First-principles data

When the pyrite-type silicon diphosphide(001) surface (11.4 Å film) is calculated with DFT (PBEsol), the work function is 5.03 eV.
We ran WC on the (11-20) surface of CuAl (space group R-3m) (5.5 Å film) and found that its work function is 3.89 eV.